When an In substitutional in cubic diamond (carbon) (charge +1, spin 1, about C3v symmetry, nucleus: C with 4 C at 1.48 to 1.56 Å, 1.48 Å from the atom with the most spin, mean of 3 alike) is calculated with PBEsol on HSE06 geometries, the A_iso(¹³C) is -4.65 MHz, the axial component b of the carbon-13 hyperfine tensor (A∥ = a + 2b) is 1.10 MHz and the spin density integrated over the atom's Voronoi cell is 0.011 electrons.

We ran PBEsol on HSE06 geometries on the complex formed by a Cl-on-C substitution and antisite C on the Si sublattice in 4H-silicon carbide (4H polytype, charge +2, spin 1/2, on the hexagonal site of Si and the quasi-cubic site of C, about Cs symmetry, nucleus: C with 3 C at 1.56 to 1.57 Å, part of the defect and with the most spin) and found that its A_iso(¹³C) is 60.7 MHz, its axial component b of the carbon-13 hyperfine tensor (A∥ = a + 2b) is 48.3 MHz and its spin density integrated over the atom's Voronoi cell is 0.450 electrons.